DFT results

amorphous SiO2 surface with 4.1 OH groups per nm², band of the Hf-Cl stretch of Cl bonded to Hf (mixed with the torsion of OH bonded to Si; one mode per cell) at the reacting site after the step O-H* + HfCl4 → O-HfCl3* + HCl, cell area 1.5 nm² by rev-vdW-DF2 (remark: not checked against measurements; one small patch, and a learned potential made the glass; the product may have lower forms) -> IIR per cell (E ⊥ surface) 19 km/mol
clean Si(001)-(2×1) surface, band of the umbrella of SiH3 bonded to Si (one mode per cell) at the reacting site after the step Si2H6(g) → Si2H5* + H* (at neighbouring atoms of two dimers in one row (bare Si and bare Ge)), cell area 2.4 nm² by r2SCAN+rVV10 (remark: not checked against measurements; this method's intensities are noisy on Si and Ge, and weak ones by twofold or more; the product may have lower forms) -> IIR per cell (E ⊥ surface) 0.0 km/mol
hydroxylated monoclinic HfO2(-111), with 2.3 terminal OH and 2.3 bridging OH per nm², band of the skeletal bend at C bonded to C and three F (mixed with the skeletal bend at Hf bonded to seven O; skeletal bend at C bonded to C and two O; the 4th highest in wavenumber of 4 such; one mode per cell) at the reacting site after the step OH* + CF3COOH → O2CCF3* + H2O, 1.3 nm² cell by r2SCAN+rVV10 (remark: not checked against measurements; the product may have lower forms) -> IIR per cell (E ⊥ surface) 0.0 km/mol
NH2/NH-terminated β-Si3N4(0001) (6.0 NH2 nm⁻², 6.0 NH nm⁻²), band of the bend of NH bonded to two Si (the 2nd highest in wavenumber of 3 such; one mode per cell) at the reacting site after the step N-H* + SiMe3Cl → N-SiMe2Cl* + CH4, cell area 1.5 nm² by HSE06-D3(BJ) (remark: not checked against measurements; the product may have lower forms) -> IIR per cell (E ⊥ surface) 0.7 km/mol
hydroxylated α-Al2O3(0001), with 15.3 bridging OH per nm², band of the bend of CH bonded to two C and Hf (mixed with the bend of OH bonded to two Al; the 6th highest in wavenumber of 8 such; one mode per cell) at the reacting site after the step O-H* + Hf(MeCp)2Me(OMe) → O-Hf(MeCp)2(OMe)* + CH4, 1.4 nm² cell by DFT (PBEsol) (remark: not checked against measurements; the product may have lower forms) -> IIR per cell (E ⊥ surface) 30 km/mol
(OH + H)/Ge(100)-(2×1) with one pair on every dimer and all pairs oriented alike along the row, band of the Ge-O stretch of OH bonded to Ge and Hf (one mode per cell) at the reacting site after the step O-H* + HfCl4 → O-HfCl3* + HCl, cell area 1.3 nm² by rev-vdW-DF2 (remark: not checked against measurements; the product may have lower forms) -> IIR per cell (E ⊥ surface) 14 km/mol
hydroxylated (-111) face of monoclinic-phase ZrO2 with singly coordinated OH at 2.3 nm⁻², bridging OH at 2.3 nm⁻² and molecular H2O at 2.3 nm⁻², band of the torsion of OH2 bonded to Zr (3 modes per cell), cell area 1.3 nm² by DFT (PBEsol) (remark: not checked against measurements; rough, from few k-points) -> IIR per cell (in-plane, x + y) 130 km/mol
clean AlN(10-10), band of the wag of NH2 bonded to Al and N (one mode per cell) at the reacting site after the step N2H4(g) → N2H3* + H* (at two bonded surface atoms (bare Al and bare N)), 1.2 nm² cell by r2SCAN+rVV10 (remark: not checked against measurements; the product may have lower forms) -> IIR per cell (E ⊥ surface) 31 km/mol
4H-SiC(0001):OH (1 OH per top Si), band of the Si-C stretch of CH3 bonded to Si (mixed with the rock of CH3 bonded to Si; 2 modes per cell) at the reacting site after the step O-H* + SiMe3(NMe2) → O-SiMe3* + HNMe2, cell area 1.0 nm² by r2SCAN+rVV10 (remark: not checked against measurements; an idealized termination; the product may have lower forms) -> IIR per cell (E ⊥ surface) 0.0 km/mol
clean Si0.25Ge0.75(001)-2×1, band of the bend of SiH bonded to two Cl and Si (the lower in wavenumber of 2 such; one mode per cell) at the reacting site after the step SiH2Cl2(g) → SiHCl2* + H* (at the two atoms of one dimer (bare Si and bare Si)), cell area 2.5 nm² by rev-vdW-DF2 (remark: not checked against measurements; the product may have lower forms) -> IIR per cell (E ⊥ surface) 68 km/mol
clean (0001) surface of ruthenium, band of the in-plane vibration of H bonded to three Ru (the higher in wavenumber of 2 such; one mode per cell) at the reacting site after the step EtSH → SEt* + H* (EtSH dissociates at a bond to H), cell area 1.0 nm² by DFT (PBEsol) (remark: not checked against measurements; the product may have lower forms) -> IIR per cell (E ⊥ surface) 0.4 km/mol